Simulation summary

* GaYScN$_{3}$ [C2/c]: r²SCAN volume per atom 12 Å³/atom
* NbP [P-6m2]: r²SCAN volume per atom 16 Å³/atom